Computed values

* amorphous InGaZnO4 with a low mass density of 4.75 g cm⁻³, Zn atom (bonded to 4 O; 3.56 Å from the defect) at an O vacancy (charge +2; the missing O was bonded to 3 In and 1 Ga; nearest metals In at 2.4 Å, In at 2.6 Å, Ga at 2.7 Å, In at 3.0 Å and Zn at 3.6 Å): HSE06 on r2SCAN geometries (remark: such values missed their lab check; a learned potential made the glass; the structure isn't a minimum in HSE06; includes a lasting rearrangement of the glass) ⁶⁷Zn NQCC (C_Q) 20.8 MHz